Computed values

crystal & system & functional & remark & result \\
\hline
surface reaction cyclo[C(CH)CHCHCHCH](a) → CHCHCHCHCCH(a) on the Ir(100) facet & - & harmonic transition-state theory on rev-vdW-DF2 & this method missed its lab check on barriers & base-10 logarithm of the forward reaction rate constant in s⁻¹ at 200 °C 5.0; base-10 logarithm of the forward reaction rate constant in s⁻¹ at 300 °C 6.4; base-10 logarithm of the forward reaction rate constant in s⁻¹ at 400 °C 7.4; log10 kr (s⁻¹) for the reverse reaction at 300 °C 3.2 \\
interstitial F atom in the subsurface layers of the Si/Ti-terminated TiSi(210) slab & axes b < c < a, 1.0 F atoms/nm², most stable site 2.15 to 4.3 Å deep & BEEF-vdW on rescaled rev-vdW-DF2 geometries & the same calculation in rev-vdW-DF2 missed its lab check on pure metals & F absorption energy relative to gas-phase HF − ½ H2 (negative = exothermic) 1.99 eV; energy relative to adsorbed F 3.46 eV \\